Computed values

Li₁₄Na₆Si₅O₂₀ (space group P1), Oᵢ by r2SCAN meta-GGA => binding energy of an extra oxygen atom to the host lattice 0.10 eV, lattice volume expansion due to a single oxygen interstitial 8.2 Å^3, change in total magnetic moment of the cell on adding one O atom 0.00 μ_B
GdRb₅O₄ (space group Pmmn), Oᵢ by r2SCAN meta-GGA => binding energy of an extra oxygen atom to the host lattice 0.68 eV, lattice volume expansion due to a single oxygen interstitial 3.9 Å^3, change in total magnetic moment of the cell on adding one O atom 0.00 μ_B
Sn₃Nb₅Ge (space group P6₃/mcm), Oᵢ by r2SCAN meta-GGA => binding energy of an extra oxygen atom to the host lattice 1.54 eV, lattice volume expansion due to a single oxygen interstitial 12.4 Å^3, change in total magnetic moment of the cell on adding one O atom 0.00 μ_B
Zr₂Cs₂O₅ (space group C2/m), Oᵢ by r2SCAN meta-GGA => binding energy of an extra oxygen atom to the host lattice -0.03 eV, lattice volume expansion due to a single oxygen interstitial 5.9 Å^3, change in total magnetic moment of the cell on adding one O atom 0.00 μ_B
GdCs₅O₄ (space group Cm), Oᵢ by r2SCAN meta-GGA => binding energy of an extra oxygen atom to the host lattice 0.93 eV, lattice volume expansion due to a single oxygen interstitial 6.9 Å^3, change in total magnetic moment of the cell on adding one O atom 0.00 μ_B
ZnLa₂BaO₅ (space group I4/mcm), Oᵢ by r2SCAN meta-GGA => binding energy of an extra oxygen atom to the host lattice -0.69 eV, lattice volume expansion due to a single oxygen interstitial 9.6 Å^3, change in total magnetic moment of the cell on adding one O atom 0.00 μ_B
CoFeTi (space group Imma), Oᵢ by r2SCAN meta-GGA => binding energy of an extra oxygen atom to the host lattice 2.45 eV, lattice volume expansion due to a single oxygen interstitial 7.5 Å^3, change in total magnetic moment of the cell on adding one O atom 0.65 μ_B
InCu₂LuO₄ (space group P-3m1), Oᵢ by r2SCAN meta-GGA => binding energy of an extra oxygen atom to the host lattice 1.03 eV, lattice volume expansion due to a single oxygen interstitial -0.5 Å^3, change in total magnetic moment of the cell on adding one O atom 2 μ_B, unsigned volume change induced by one extra oxygen atom 0.5 Å^3
Al₇Cu₁₆Sm₆ (space group Fm-3m), Oᵢ by r2SCAN meta-GGA (remark: 4f moments left out) => binding energy of an extra oxygen atom to the host lattice 6.41 eV, lattice volume expansion due to a single oxygen interstitial -7.6 Å^3, change in total magnetic moment of the cell on adding one O atom 0.00 μ_B
CuBa₂O₃ (space group Immm), Oᵢ by r2SCAN meta-GGA => binding energy of an extra oxygen atom to the host lattice 1.08 eV, lattice volume expansion due to a single oxygen interstitial 10.3 Å^3, change in total magnetic moment of the cell on adding one O atom 0.00 μ_B, unsigned volume change induced by one extra oxygen atom 10.3 Å^3
half-Heusler hafnium nickel tin (space group F-43m), Oᵢ by r2SCAN meta-GGA => binding energy of an extra oxygen atom to the host lattice 1.71 eV, lattice volume expansion due to a single oxygen interstitial 11.8 Å^3, change in total magnetic moment of the cell on adding one O atom 0.00 μ_B
SnIrZr (space group P-62c), Oᵢ by r2SCAN meta-GGA => binding energy of an extra oxygen atom to the host lattice 2.78 eV, lattice volume expansion due to a single oxygen interstitial 8.5 Å^3, change in total magnetic moment of the cell on adding one O atom 0.00 μ_B
A15 Nb₃Si, Oᵢ by r2SCAN meta-GGA => binding energy of an extra oxygen atom to the host lattice 2.48 eV, lattice volume expansion due to a single oxygen interstitial 12.4 Å^3, change in total magnetic moment of the cell on adding one O atom 0.00 μ_B
Rb₈Sb₂O₉ (space group P-1), Oᵢ by r2SCAN meta-GGA => binding energy of an extra oxygen atom to the host lattice 1.16 eV, lattice volume expansion due to a single oxygen interstitial -5.8 Å^3, change in total magnetic moment of the cell on adding one O atom 0.00 μ_B
GdK₅O₄ (space group Pmmn), Oᵢ by r2SCAN meta-GGA => binding energy of an extra oxygen atom to the host lattice 0.62 eV, lattice volume expansion due to a single oxygen interstitial 5.1 Å^3, change in total magnetic moment of the cell on adding one O atom 0.00 μ_B
Cs2ZnO2 (space group Ibam), interstitial O by DFT (PBEsol) => binding energy of an extra oxygen atom to the host lattice 0.54 eV, lattice volume expansion due to a single oxygen interstitial 32.6 Å^3, change in total magnetic moment of the cell on adding one O atom 0.00 μ_B
3R-CuLaO₂, Oᵢ by r2SCAN meta-GGA => binding energy of an extra oxygen atom to the host lattice 0.86 eV, lattice volume expansion due to a single oxygen interstitial 1.3 Å^3, change in total magnetic moment of the cell on adding one O atom 2 μ_B, unsigned volume change induced by one extra oxygen atom 1.3 Å^3
KNdCuO3 (space group C2/m), interstitial O by r2SCAN meta-GGA (remark: 4f moments left out) => binding energy of an extra oxygen atom to the host lattice 0.13 eV, lattice volume expansion due to a single oxygen interstitial 7.9 Å^3, change in total magnetic moment of the cell on adding one O atom 2 μ_B, unsigned volume change induced by one extra oxygen atom 7.9 Å^3
ZrBa₃O₅ (space group P4/mmm), Oᵢ by r2SCAN meta-GGA => binding energy of an extra oxygen atom to the host lattice 0.41 eV, lattice volume expansion due to a single oxygen interstitial 8.8 Å^3, change in total magnetic moment of the cell on adding one O atom 0.00 μ_B
Zr2Os3Ir (space group Cmcm), interstitial O by r2SCAN meta-GGA => binding energy of an extra oxygen atom to the host lattice 1.59 eV, lattice volume expansion due to a single oxygen interstitial 8.9 Å^3, change in total magnetic moment of the cell on adding one O atom 0.00 μ_B
Hf5GaSn3 (space group P63/mcm), interstitial O by r2SCAN meta-GGA => binding energy of an extra oxygen atom to the host lattice 2.79 eV, lattice volume expansion due to a single oxygen interstitial 12.3 Å^3, change in total magnetic moment of the cell on adding one O atom 0.00 μ_B
TiGeTe (space group P4/nmm), Oᵢ by r2SCAN meta-GGA => binding energy of an extra oxygen atom to the host lattice 1.64 eV, lattice volume expansion due to a single oxygen interstitial 36.3 Å^3, change in total magnetic moment of the cell on adding one O atom 0.00 μ_B
Dy-124 (Cu₄DyBa₂O₈), Oᵢ by r2SCAN meta-GGA (remark: 4f moments left out) => binding energy of an extra oxygen atom to the host lattice -0.53 eV, lattice volume expansion due to a single oxygen interstitial 3.4 Å^3, change in total magnetic moment of the cell on adding one O atom 0.52 μ_B, unsigned volume change induced by one extra oxygen atom 3.4 Å^3
Sn₄Ni₅Hf₄ (space group P-43m), Oᵢ by r2SCAN meta-GGA => binding energy of an extra oxygen atom to the host lattice 2.21 eV, lattice volume expansion due to a single oxygen interstitial 10.9 Å^3, change in total magnetic moment of the cell on adding one O atom -0.18 μ_B
K2VO2(PO4) (space group Cc), interstitial O by r2SCAN meta-GGA => binding energy of an extra oxygen atom to the host lattice -0.62 eV, lattice volume expansion due to a single oxygen interstitial 12.9 Å^3, change in total magnetic moment of the cell on adding one O atom 0.00 μ_B